DFT results

With PET-OMat-S (machine-learned potential), we obtain for CrCo2Te4 (C2/m) a lowest optical phonon at the zone centre (negative if imaginary) of 80.80 cm⁻¹.